Computed values

Formula  Symmetry  Functional  Remark  Result
CdMg3O4  Pmm2  rSCAN  -  hole effective mass (harmonic mean over directions) 1.000 mₑ
ZnCdMg2Se4  P-4m2  OFR2  -  hole effective mass (harmonic mean over directions) 0.405 mₑ
Hg4AsP7  P1  DFT-PBEsol  doubtful  hole effective mass (harmonic mean over directions) 0.442 mₑ
Sc2Sr3O5S  P4/mmm  DFT-PBEsol  doubtful  hole effective mass (harmonic mean over directions) 0.943 mₑ
Mg4BeSe5  I-4  DFT-PBEsol  -  hole effective mass (harmonic mean over directions) 0.464 mₑ; Hill shear modulus 19.23 GPa; Hill Young's modulus E_H 51.43 GPa; C11 73.35 GPa; C12 39.01 GPa
Zn3BeS4  I-42m  DFT-PBEsol  -  hole effective mass (harmonic mean over directions) 0.419 mₑ; Hill shear modulus 40.66 GPa; Hill Young's modulus E_H 104.9 GPa; C11 118.3 GPa; C12 65.73 GPa; C13 65.85 GPa
AuBa2P  Fm-3m  DFT-PBEsol  -  hole effective mass (harmonic mean over directions) 0.214 mₑ; Hill shear modulus 25.10 GPa; Hill Young's modulus E_H 63.27 GPa; C11 84.19 GPa; C12 23.87 GPa
NbTaBi2O8  C2  AM05  -  hole effective mass (harmonic mean over directions) 0.702 mₑ
K2InBiIBr5  P1  DFT-PBEsol  -  hole effective mass (harmonic mean over directions) 0.259 mₑ; Hill shear modulus 4.57 GPa; Hill Young's modulus E_H 12.47 GPa; highest Γ-point phonon frequency of the simulation cell 142.9 1/cm; E_mix (ref. K2InBiBr6 and K2InBiI6, both R3) 0.849 meV/atom; ν_H 0.364
TiSi2C3  I-4m2  DFT-PBEsol  -  hole effective mass (harmonic mean over directions) 0.710 mₑ; Hill shear modulus 81.54 GPa; Hill Young's modulus E_H 215.4 GPa; C11 406.9 GPa; C12 50.52 GPa
ZrCdSeO6  P312  HLE16  doubtful  hole effective mass (harmonic mean over directions) 3.795 mₑ
Cs2ThSnS4  P2/m  DFT-PBEsol  doubtful  hole effective mass (harmonic mean over directions) 0.443 mₑ
KHCl2  I4/mcm  HLE17  doubtful  hole effective mass (harmonic mean over directions) 1.839 mₑ
Ag3AuSe2  R-3c  MS-B86bl  -  hole effective mass (harmonic mean over directions) 0.325 mₑ
Zn2ScSbS3O3  P1  DFT (LDA)  -  hole effective mass (harmonic mean over directions) 1.249 mₑ
HgMg4O5  C2/m  SG4  -  hole effective mass (harmonic mean over directions) 2.363 mₑ
Mg4GeSe5  I4/m  DFT (LDA)  -  hole effective mass (harmonic mean over directions) 0.204 mₑ
Cd3MgS2Se2  Fmm2  r2SCAN+D4  -  hole effective mass (harmonic mean over directions) 0.416 mₑ
Al2GaAs3  C222  DFT-PBEsol  -  hole effective mass (harmonic mean over directions) 0.183 mₑ; Hill shear modulus 40.57 GPa; Hill Young's modulus E_H 102.3 GPa; ν_H 0.261; H_V (empirical estimate) 6.126 GPa
BaSbO3  R-3  MGGAC  doubtful  hole effective mass (harmonic mean over directions) 0.706 mₑ
Ge4SF6  R3  mTASK  -  hole effective mass (harmonic mean over directions) 1.377 mₑ
AlSbSiS  P3m1  PBEsol+D3  doubtful  hole effective mass (harmonic mean over directions) 0.210 mₑ
CaGa2S3Se  P1  DFT-PBEsol  doubtful  hole effective mass (harmonic mean over directions) 1.333 mₑ
Cd2ZnMgTe4  Amm2  DFT (r2SCAN)  -  hole effective mass (harmonic mean over directions) 0.276 mₑ; highest Γ-point phonon frequency of the simulation cell 256.7 1/cm; E_mix (ref. MgZn3Te4 and MgCd3Te4, both Amm2) 6.190 meV/atom